At the r2SCAN+rVV10 level, Cr4AcSe8 [R-3m, rhombohedral] shows a saturation magnetic polarisation J_s of 0.40 T and a P(E_F) of 75 %. At the r2SCAN+rVV10 level, Bi2Zr2Ba [I4/mmm, tetragonal] shows a magnitude of the spin contribution to the zirconium magnetic moment in the presence of SOC of 0.42 μ_B. According to r2SCAN, PtTl3K3O8 [R-3m, rhombohedral] has a V/N of 16.2 Å³/atom. According to r2SCAN+rVV10, C14H16N2O2 [C2/c, monoclinic] has a shortest H–N bond length of 1.01 Å, a shortest C–H bond length of 1.08 Å, a shortest C–O bond length of 1.37 Å and a shortest C–N bond length of 1.39 Å. According to r2SCAN, Al2Ta3Si4 [C2, monoclinic] has a shear modulus of elasticity of 132 GPa, an E of 318 GPa, a Poisson's ratio ν of 0.20, a ρ of 8.70 g/cm3, a bulk modulus of elasticity of 176 GPa and a universal elastic anisotropy (A_U) of 0.23. According to r2SCAN, Al6Cu3Rh [Pnnm, orthorhombic] has a DOS at the Fermi level of 0.22 per eV per atom. At the r2SCAN+rVV10 level, C26H29HgNO3 [P1, triclinic] shows a N 2p orbital occupancy per atom of 3.4, a VBM-referenced center of mass of the occupied N 2p partial DOS of -3.89 eV, a H 1s orbital occupancy per atom of 0.7, a VBM-referenced center of mass of the occupied H 1s partial DOS of -5.87 eV, a Hg 5d orbital occupancy per atom of 9.8 and a VBM-referenced center of mass of the occupied Hg 5d partial DOS of -5.90 eV. According to r2SCAN+rVV10, FeHo6Sb2 [P-62m, hexagonal] has an unscreened Drude plasma energy of 2.04 eV, a minimum principal-axis bare plasma energy ħω_p,min of 1.88 eV, a ħω of the lowest plasmon of 14.50 eV, a solar absorptance of an opaque sample of 51 %, a daylight transmittance of a 10 nm film of 37 % and a width of the hyperbolic frequency range of 0.00 eV. According to r2SCAN, Al4CuNi15 [P4/mmm, tetragonal] has a resistivity–mean free path product along the worst axis of 19.7 ×10⁻¹⁶ Ω m² and a spin polarization of the current of 20 %. At the r2SCAN level, Cu4Y3Si2 [C2/m, monoclinic] shows a mean Bader charge on yttrium atoms of 1.73 e, a mean Bader charge on copper atoms of -0.75 e and a mean Bader charge on silicon atoms of -1.11 e. At the r2SCAN+U level, Cu2CsF4 [C2/c, monoclinic] shows a shortest Cu–F bond length of 1.89 Å and a shortest Cs–F bond length of 2.96 Å. According to r2SCAN, AlAg2La6 [Immm, orthorhombic] has a resistivity–mean free path product along the worst axis of 31.7 ×10⁻¹⁶ Ω m² and a spin polarization of the current of -5 %. According to r2SCAN, Pb2NbO8Se2Br [P21, monoclinic] has a mean Bader charge on lead atoms of 1.46 e, a mean Bader charge on niobium atoms of 2.85 e, a mean Bader charge on selenium atoms of 2.05 e, a mean Bader charge on bromine atoms of -0.64 e and a mean Bader charge on oxygen atoms of -1.16 e. According to r2SCAN+rVV10, NiMn2Se3 [P21/m] has a C11 of 53.2 GPa, a C12 of 22.0 GPa, a C13 of 21.4 GPa, a C22 of 107 GPa, a C23 of 22.4 GPa and a C33 of 92.9 GPa. According to r2SCAN+U+rVV10, Cs3VBr7 [P4/mbm] has an electron effective mass m* of 1.40 m_e. According to r2SCAN, La2GeSi2 [C2/m, monoclinic] has a CIE L* of 76, an a* value of 1, a CIELAB yellow-blue coordinate b* of 5 and a chroma C* of 5.